Calculations on V-doped Σ3 (111)[1-10] symmetric tilt grain boundary of fcc Cu (1 solute atom per 0.66 nm²) with RPBE (remark: the same calculation in r2SCAN missed its lab check) yield an E_seg,min (from a bulk Cu substitutional site, negative if bound) of 0.01 eV.
With DFT-r2SCAN, we obtain for yttrium at the commensurate interface between Cu(111) and the Ta-terminated (0001) surface of trigonal Ta2N (substituting on the most compressed Cu site, one solute atom per 0.72 nm², matched at 13:9 surface cells, rotated by 13.9°, Ta2N strained by -1.2% and -1.2%) (remark: not checked against measurements; an idealized interface, with no sites tried inside the Ta2N) a solute binding energy relative to a substitutional site in bulk Cu, negative if bound of 0.63 eV.
With DFT-r2SCAN, we obtain for beryllium at the coincidence-lattice interface of copper (111) with the nitrogen-terminated (111) face of TiN (substituting for Cu 0.2 Å from the interface plane, towards the TiN, one solute atom per 0.66 nm², matched at 4:3 surface cells, rotated by 30°, TiN strained by -2.4% and -2.4%) (remark: not checked against measurements; an idealized interface, with no sites tried inside the TiN; the solute relaxes over 1 Å off that site) a solute binding energy relative to a substitutional site in bulk Cu, negative if bound of -0.91 eV.
Calculations on Pd at the Cu(111)/Al-terminated wurtzite AlN(0001) coincidence interface (most open Cu site substituted (one solute per 0.72 nm²), 13:9 commensurate cells, misorientation 13.9°, AlN strains -2.2% and -2.2%) with DFT-r2SCAN (remark: not checked against measurements; an idealized interface, with no sites tried inside the AlN) yield a solute binding energy relative to a substitutional site in bulk Cu, negative if bound of -0.40 eV.
With DFT-r2SCAN, we obtain for interfacial Ga in the Cu(111)/N-TaN(0001) coincidence interface (N-terminated TaN, WC structure type) (solute on an Cu site 0.8 Å from the interface, one per 0.66 nm², 4:3 cell match, 30° rotation, TaN strain -0.6% and -0.6%) (remark: not checked against measurements; an idealized interface, with no sites tried inside the TaN) a solute binding energy relative to a substitutional site in bulk Cu, negative if bound of 0.16 eV.
With DFT-r2SCAN, we obtain for Ir-segregated Cu(111)/Ru(0001) coincidence interface (substitutional Cu site, distance to interface 3.2 Å, area per solute atom 0.72 nm², surface unit cell ratio 13:12, rotation angle 16.1°, Ru strain -2.7% and -2.7%) (remark: not checked against measurements; an idealized interface, with no sites tried inside the Ru) a solute binding energy relative to a substitutional site in bulk Cu, negative if bound of 0.07 eV.
With DFT-r2SCAN, we obtain for interfacial Ta at coincident Cu(111)/3C-SiC(-1-1-1) (C-terminated) (solute on an Cu site 0.5 Å from the interface, one per 0.72 nm², 13:9 cell match, 13.9° rotation, SiC strain -1.4% and -1.4%) (remark: not checked against measurements; an idealized interface, with no sites tried inside the SiC) a solute binding energy relative to a substitutional site in bulk Cu, negative if bound of -1.22 eV.
Calculations on Ir at the Cu/β-Si3N4 coincidence phase boundary, (111) plane of Cu against (0001) plane of β-Si3N4 (substituting on the most compressed Cu site, one solute atom per 0.50 nm², matched at 9:1 surface cells, rotated by 0°, Si3N4 strained by -0.3% and -0.3%) with DFT-r2SCAN (remark: not checked against measurements; an idealized interface, with no sites tried inside the Si3N4) yield a solute binding energy relative to a substitutional site in bulk Cu, negative if bound of -0.10 eV.
Calculations on Hf at the Cu/α-Al2O3 coincidence phase boundary, (111) plane of Cu against the Al-terminated (0001) plane of α-Al2O3 (A = 0.72 nm² per solute, coincidence lattice of 13:4 surface meshes, azimuthal rotation 13.9°, Al2O3 strained by -4.2% and -4.2%) with DFT-r2SCAN (remark: not checked against measurements; an idealized interface, with no sites tried inside the Al2O3; the cell's two interfaces act on each other across the thin layer) yield an E_seg,min (from a bulk Cu substitutional site, negative if bound) of -2.26 eV.